crystal; case; functional; remark; energy relative to the bulk rutile (P42/mnm) phase and free HCl at 0 K [meV per cation]; energy of the crystal that it was cut from relative to the bulk rutile (P42/mnm) phase [meV per cation]
free-standing (100)-oriented anatase TiO2 film (I41/amd, 8 cation layers thick); (2×1) surface cell of 72 Å², 4 HCl adsorbed per side; PBEsol on r²SCAN+rVV10 geometries; "not checked against measurements; these methods wrongly put other TiO2 phases below rutile"; -127.6; -63.4